Simulation summary

Formula; Space group; Case; Functional; Result
monoclinic ordered Hf₀.₂Ti₀.₈S₂; C2/m, No. 12; -; PBEsol0; calculated lowest direct bandgap 1.527 eV
rhombohedral magnesium carbodiimide; R-3m, No. 166; -; GW (G0W0 from PBEsol); calculated lowest direct bandgap 6.568 eV
In3AlN4; Cm; on the lattice of Ga3AlN4; TASK; calculated lowest direct bandgap 0.329 eV
tetragonal Ba₂FInO₃; P4/nmm, No. 129; ε_biax = +1% in the (001) plane; evGW@r2SCAN; calculated lowest direct bandgap 5.011 eV
hexagonal lanthanum indium oxide; P6₃/mmc, No. 194; at p = 16 GPa; optB88-vdW; calculated lowest direct bandgap 2.974 eV
LaAuO; P4/nmm; -; B3LYP; calculated lowest direct bandgap 1.549 eV
triclinic BrClN; P-1, No. 2; -; ωB97X; calculated lowest direct bandgap 8.271 eV
monoclinic Br₂Ca₂O₂Zn; C2/m, No. 12; -; HSE; "calculated lowest direct bandgap 5.179 eV; m_h* (harmonic average over directions) 1.150 mₑ"